DFT results

Nb4W2CoNi in R-3m (+2% equibiaxial strain in (0001)) was studied in PBEsol+DMFT, where its largest instantaneous d-shell magnetic moment equals 1.738 Bohr magnetons.